MgZn3SnO6 in R3m, -1% uniaxial strain along [1-100] by SevenNet-l3i5 (machine-learned potential) => E_strain 0.452 meV atom⁻¹, σ_uniaxial (tensile > 0) -1.169 GPa
Al2F9Ga in P4/mmm, tetragonal, uniaxially strained by -1.5% along [110], zero transverse strain by DFT-PBEsol (remark: doubtful) => E_strain 2.402 meV atom⁻¹
ordered Ge0.5Si0.5O2 in P321, trigonal, (0001) biaxial strain, ε = +2% by DFT-r2SCAN => E_strain 2.168 meV atom⁻¹, average in-plane stress (tensile positive) 1.265 GPa
10H-SZn in P63mc, hexagonal, uniaxially strained by +2.4% along [0001] by DFT-PBE => E_strain 4.072 meV atom⁻¹, σ_uniaxial (tensile > 0) 2.704 GPa
AlNbO6Pb2 in P4/mmm, tetragonal, (001) biaxial strain, ε = -1% by DFT-PBE => E_strain 2.743 meV atom⁻¹, average in-plane stress (tensile positive) -3.308 GPa
1T-S2Ti in P-3m1, trigonal, (0001) biaxial strain, ε = +2% by DFT (LDA) => E_strain 8.010 meV atom⁻¹, average in-plane stress (tensile positive) 3.593 GPa
ordered LiGa0.5Al0.5O2 in C2/m, monoclinic, (001) biaxial strain, ε = +1% by DFT-PBEsol => E_strain 1.365 meV atom⁻¹, average in-plane stress (tensile positive) 2.507 GPa
CdF6Sn in R-3, rhombohedral, (0001) biaxial strain, ε = +3% by PET-MAD-S 1.6 (machine-learned potential) (remark: doubtful: it relaxed to a cell whose proportions differ from the given one's by over 8%) => E_strain 1.401 meV atom⁻¹, average in-plane stress (tensile positive) 0.433 GPa
ordered Si0.5Ge0.5 in R-3m, rhombohedral, uniaxially strained by +1% along [11-20] by GFN1-xTB (tight binding) => E_strain 0.771 meV atom⁻¹, σ_uniaxial (tensile > 0) 1.063 GPa
BNi6Si2 in P-62m, hexagonal, (0001) biaxial strain, ε = -1% by SevenNet-0 (machine-learned potential) => E_strain 0.759 meV atom⁻¹, average in-plane stress (tensile positive) -1.155 GPa
YSc4N5 in I4/m, -1% biaxial strain in the (110) plane by DFT-PBEsol => E_strain 3.416 meV atom⁻¹, average in-plane stress (tensile positive) -4.699 GPa
LaAlSi in I41md, +2% biaxial strain in the (001) plane by PBEsol+D3(BJ) => E_strain 8.429 meV atom⁻¹, average in-plane stress (tensile positive) 3.038 GPa
MnFe3 in C2/m, +0.75% uniaxial strain along [100] by MACE-MPA-0 (machine-learned potential) => E_strain 0.468 meV atom⁻¹, σ_uniaxial (tensile > 0) 1.787 GPa
N8O6ScSi6Y3 in Cm, monoclinic, uniaxially strained by -1% along [100] by DFT-PBEsol => E_strain 1.109 meV atom⁻¹, σ_uniaxial (tensile > 0) -2.913 GPa
O10Ta3V in Pm, monoclinic, (001) biaxial strain, ε = +0.8% by DFT-PBE => E_strain 1.113 meV atom⁻¹, average in-plane stress (tensile positive) 1.828 GPa
Bi2HfSb2Sr in Aem2, orthorhombic, (100) biaxial strain, ε = +3% by DFT-PBEsol (remark: doubtful) => E_strain 16.40 meV atom⁻¹